DFT results

When gaseous GeCl2(NHMe2)⁻ (doublet, in loosely held pieces, anion of: dichloro(dimethylamine)germanium) is calculated with ωB97X-D3(BJ), the minimum interatomic separation between Ge and Cl is 2.308 Å and the interatomic distance d(Ge-N) is 2.069 Å. When the gas-phase dissociative ionization e⁻ + V(NMe2)3 → V(NMe2)2 + NMe2⁺ + 2 e⁻ is calculated with B2GP-PLYP-D3(BJ)//ωB97X-D3(BJ) (remark: not checked against measurements; a ground state's spin is unsure; the ion is taken intact, though it has a lower isomer), the thermodynamic threshold (T = 0 K) is 12.00 eV. When an O atom (bonded to 2 Si at 1.61 to 1.64 Å with an angle of 151°; 4.1 Å from the defect's centre; 0.9 Å into the amorphous SiO2 from the interface) at a Si dangling bond (backed by three Si, a centre of the Pb family) (charge +1; 1.2 Å into the Si from the interface) in a stack of SiO2 on Si(111) is calculated with HSE06 ΔSCF (remark: atoms' shifts narrowly missed their lab check; one small model of the interface), the E_B − ⟨E_B⟩ for O 1s (average taken inside the amorphous SiO2 without the defect) is -0.56 eV. We ran LAK on r2SCAN geometries on an O atom (bonded to 2 Ga and 1 Zn; 3.48 Å from the defect) at interstitial H (charge -1; as a hydroxyl; nearest metals Zn at 2.3 Å, In at 2.6 Å, In at 2.7 Å, In at 2.8 Å and Ga at 2.9 Å) in amorphous InGaZnO4 of low density (4.75 g/cm³) (remark: such values missed their lab check; a learned potential made the glass; metals trap two of the electrons, and in HSE06 such forms are almost never as stable as charge +1; includes a lasting rearrangement of the glass; the sign means little, as η is near 1) and found that its nuclear quadrupole coupling constant C_Q of ¹⁷O is -4.81 MHz. We ran transition-state theory on rev-vdW-DF2//r2SCAN+rVV10 on the reaction Hf(NEtMe)4 → HfC12H32N4(H)* (in which the surface's O-H bond parts, with what it took from the surface in brackets; Hf(NEtMe)4 = tetrakis(ethylmethylamido)hafnium) at a full inhibitor layer of butanethiol (bound by BuSH + OH* → C4H9S* + H2O; 3.3 per nm²), less one molecule per cell, on a-HfO2 (6.7 OH/nm²) (1.19 nm² surface unit cell, gas-phase pressure of 10 Pa) (remark: not checked against measurements; from a constrained structure, not a true saddle; one patch of a glass that a learned potential made; with estimated vibrations) and found that its log10[k(250 °C)/s⁻¹] for the adsorbed precursor state reacting is 7.6. We ran r2SCAN-D4//rev-vdW-DF2 on solid Al(py)Cl3 (molecular crystal, SG P21/c, 4 f.u./primitive cell, hypothetical packing modeled on the Ga analog) (remark: the same calculation in rev-vdW-DF2 missed its lab check on differences between like compounds) and found that its electronic sublimation energy (no vibrational corrections) is 109.4 kJ mol⁻¹, its molar enthalpy of sublimation at T = 298 K, taken as the electronic sublimation energy minus 2RT is 104.5 kJ mol⁻¹ and its ΔE_disp (D4 part of the static sublimation energy) is 45.3 kJ mol⁻¹. When the etch step (*N)2(*NH)SiF + PF5(g) → (*N)2SiF2···*NH(PF4) (PF5 adding across the Si-N back bond (to *NH)) on NH2/NH-terminated β-Si3N4(0001) (6.0 NH2/nm², 6.0 NH/nm²) (supercell cross-section 1.50 nm²) is calculated with r2SCAN+rVV10 (remark: other bonds change too; the saddle covers only a later part of the step), the ZPE correction to the activation energy from the adsorbed state is -0.03 eV and the transition-state ZPVE relative to that of the separated reactants is -0.01 eV. When an In atom (bonded to 4 O at 1.99 to 2.12 Å) in amorphous InGaZnO_x (In/Ga/Zn molar ratio 2/2/1) (quenched structure 8, no defects) is calculated with r2SCAN meta-GGA (remark: such values missed their lab check, which had only other elements; a learned potential made the glass; the sign means little, as η is near 1), the ¹¹⁵In C_Q is -343 MHz and the quadrupolar asymmetry parameter η_Q is 0.93. We ran ωB97X-D3(BJ) on gaseous C3H8 (name: propane) and found that its energy of zero-point vibrations is 2.832 eV. When interstitial W in alpha-SnO (P4/nmm) is calculated with DD-RSH-CAM, the nearest-neighbour distance d_NN of W (neighbour: O), charge +1 is 1.96 Å and the nearest-neighbour distance d_NN of W (neighbour: O), charge 0 is 1.97 Å. When the Co⁻ + F channel of DEA to gaseous CoF is calculated with CCSD(T)//ωB97X-D3(BJ) (remark: not checked against measurements; a ground state's spin is unsure), the thermodynamic threshold (T = 0 K) is 3.76 eV. We ran RPBE on the homoepitaxial Ru adatom on hcp Ru(0001) (bigger slab supercell, 150 atomic sites, without reconstruction) (remark: the same calculation in r2SCAN missed its lab check) and found that its diffusion barrier E_m is 0.63 eV. We ran RPBE//rev-vdW-DF2 on the reaction MoBr4* + H* → MoBr3* + HBr* on Si-terminated tetragonal MoSi2(112) (remark: this method puts whole depositions too far uphill) and found that its ΔE_rxn (species adsorbed separately) is -0.41 eV. When oxygen-deficient tetragonal ZrO2 (P42/nmc), 1.56% of O sites vacant with no charge compensation (clamping: polar-phase (001) plane at 0% biaxial strain, orientation: lowest in energy for this phase, cell: Zr32O63) is calculated with DFT-LDA (remark: the same calculation in r2SCAN+rVV10 missed its lab check), the mean strain-clamped static permittivity, electronic plus ionic is 46.1, the static ε^S_33 in the film frame, with the fourfold axis in the film plane is 59.4, the smallest eigenvalue of the static ε_r tensor at zero strain change is 19.6, the intermediate principal value of the clamped static dielectric tensor is 59.0 and the largest principal static dielectric constant at fixed strain is 59.8. When an ordered monolayer of the phosphonic acid C11H25O3P (R-PO(OH)2 → RPO3H* + ½ H2, R = undecyl) on clean Cu(111) is calculated with BEEF-vdW on rev-vdW-DF2 geometries (remark: not checked against measurements; a small difference, which magnifies errors), the reaction energy ΔE_r per molecule inserted into the monolayer (from 3.64 to 4.55 molecules/nm², negative if downhill) is -1.4 eV and the reaction energy ΔE_r per molecule inserted into the monolayer (from 4.55 to 5.21 molecules/nm², negative if downhill) is -0.5 eV. We ran optB88-vdW//rev-vdW-DF2 on Al-terminated γ-TiAl(110) bearing a CH3CH(CH3)O adlayer (cell cross-section 1.37 nm^2) (remark: not checked against measurements) and found that its average formation energy per adsorbate at a coverage of 0.7 nm⁻², relative to gas-phase CH4, H2O and H2 is 0.47 eV, its average formation energy per adsorbate at a coverage of 1.5 nm⁻², relative to gas-phase CH4, H2O and H2 is 0.48 eV, its average formation energy per adsorbate at a coverage of 2.2 nm⁻², relative to gas-phase CH4, H2O and H2 is 0.47 eV, its average formation energy per adsorbate at a coverage of 2.9 nm⁻², relative to gas-phase CH4, H2O and H2 is 0.50 eV, its average formation energy per adsorbate at a coverage of 3.7 nm⁻², relative to gas-phase CH4, H2O and H2 is 0.47 eV and its average formation energy per adsorbate at a coverage of 4.4 nm⁻², relative to gas-phase CH4, H2O and H2 is 0.47 eV. We ran r2SCAN+rVV10 on a C atom (in C4F4; bonded to C and F, and to 3 Mo of the surface) of reacted hexafluorobutadiene (split into C4F4 (on Mo) and 2 × F (on Mo)) on bare Mo(110) (coverage 0.89 per nm²) (remark: other products may be lower) and found that its C-C bond distance is 1.43 Å, its C–F bond length is 1.43 Å, its length of the shortest bond from carbon to surface molybdenum is 2.16 Å, its longest C–Mo bond length to the surface is 2.42 Å and its perpendicular height above the outermost heavy atom of the adsorbate-free substrate is 1.7 Å. We ran ωB97M-V/SMD//B3LYP-D4 with no outer waters on the aqueous conversion of [VO2(C2H4O2)(H2O)3]⁺ (distorted octahedral, singlet, ligand bound by 1 carboxyl O, protonated at carboxyl O) to [VO2(C2H4O2)(H2O)2]⁺ (trigonal bipyramidal, singlet, ligand bound by 1 carboxyl O, protonated at carboxyl O) (balanced by liquid water; ligand, in any protonation state: acetate) (remark: not checked against measurements) and found that its ΔG⦵ at 25 °C is 5.4 kJ mol⁻¹. We ran rev-vdW-DF2 on Ni(111) with adsorbed CH3N(CH3)CH2C(CH3)O and found that its d(C_ads–Ni_surf), shortest is 1.96 Å, its d(O_ads–Ni_surf), shortest is 2.00 Å, its d(N_ads–Ni_surf), shortest is 2.09 Å, its longest C-C bond length in the adsorbate is 1.53 Å, its length of the C–O bond in the adsorbed state is 1.39 Å and its r_max(C–N), adsorbate-internal bonds is 1.49 Å. When one impact of a neutral 5 eV Ar atom on graphite(0001) (incident at 45° from the normal, on a line that passes 1.90 Å from C at the top and 0.92 Å from C at the top, slab at 0 K, at the moment of the greatest force on the projectile) is calculated with r2SCAN molecular dynamics (remark: one trajectory, not a mean), the force acting on the projectile is 5.1 eV/Å, the internuclear distance between the projectile and the closest C atom is 2.34 Å and the instantaneous penetration depth of the projectile from the topmost host atom (negative above it) is -2.08 Å. We ran ωB97M-V/C-PCM//B3LYP-D4 with no outer waters on the aqueous conversion of [Zr(C2H3O2)(OH)3(H2O)2] and C2H4O2 into [Zr(C2H3O2)2(OH)2(H2O)] with elimination of 2 H2O (ligand, in any protonation state: acetate) (remark: not checked against measurements, and ωB97M-V/SMD's mean absolute error on binding constants is 8.1 log units) and found that its log_10 K (25 °C) is 4.6. We ran r2SCAN ΔSCF on r2SCAN+rVV10 geometries on an I atom (bonded to Ti; accepting an H bond from O; one of 2 alike) of intact adsorbed TiI4 on a-SiO2 (4.1 OH/nm²) (surface coverage 0.69 nm⁻²) (remark: its lab check passed, but had no case like this; one small patch, and a learned potential made the glass; the surface is metastable, as it has a lower form) and found that its I 3d5/2 binding energy (referenced to the vacuum level of the adsorbate-free surface, calibrated to one measured line) is 624.74 eV. When one Ag atom on free-standing monolayer 1H-MoS2 with two S vacancies, one in each face and as close as they can be, at 4% biaxial tension (where it lands) is calculated with r2SCAN+rVV10, the atoms-in-molecules (AIM) charge on Ag is 0.08 e, the Hirshfeld spin population of Ag, N↑ − N↓ is 0.02 Bohr magnetons, the total magnetic moment is 1 Bohr magnetons and the distance of closest approach between Ag and Mo atoms is 2.79 Å. We ran r2SCAN-D4//ωB97X-D3(BJ) on the electron-attachment-induced fragmentation of vapor-phase TaOF2 into TaOF⁻ and neutral F (remark: not checked against measurements) and found that its thermodynamic threshold (T = 0 K) is 5.25 eV.